| Formula | Symmetry | Case | Method | Remark | Activation energy of diffusion at a fixed vacancy concentration [eV] |
|---|---|---|---|---|---|
| hexagonal Ta2AlC | P63/mmc | vacancy-mediated migration of vanadium, replacing aluminum, with an aluminum-site vacancy as its partner | PBEsol on r2SCAN geometries | the same calculation in r2SCAN missed its lab check | 1.17 |
| orthorhombic zirconium disilicide | Cmcm | vacancy-mediated migration of platinum, replacing Zr, paired with a vacancy on the Zr sublattice, axis lengths c < a < b | optB86b-vdW on r2SCAN geometries | the same calculation in r2SCAN missed its lab check | 3.33 |
| cubic titanium carbide | Fm-3m | vacancy-mediated migration of iridium, replacing carbon, with a carbon-site vacancy as its partner | RPBE on r2SCAN geometries | the same calculation in r2SCAN missed its lab check | 1.77 |
| cubic Mo3Al | Pm-3n | vacancy-mediated migration of bismuth, replacing molybdenum, with a molybdenum-site vacancy as its partner | PBEsol on r2SCAN geometries | the same calculation in r2SCAN missed its lab check; an upper bound | 2.10 |
| orthorhombic iridium monosilicide | Pnma | vacancy-mediated migration of rhodium, substitutional on the Ir site, paired with an Ir vacancy, b < a < c setting | r2SCAN | this method missed its lab check; an upper bound | 2.88 |
| cubic tantalum carbide | Fm-3m | vacancy-mediated migration of scandium, replacing tantalum, with a tantalum-site vacancy as its partner | PBEsol on r2SCAN geometries | the same calculation in r2SCAN missed its lab check; a saddle isn't fully relaxed | 5.98 |
| hexagonal titanium diboride | P6/mmm | vacancy-mediated migration of bismuth, replacing titanium, with a titanium-site vacancy as its partner | optB86b-vdW on r2SCAN geometries | the same calculation in r2SCAN missed its lab check; may not be converged with the cell's size; an upper bound | 4.77 |
| cubic nickel monoaluminide | Pm-3m | vacancy-mediated migration of bismuth, replacing aluminum, with an aluminum-site vacancy as its partner | PBEsol on r2SCAN geometries | the same calculation in r2SCAN missed its lab check; an upper bound | 1.52 |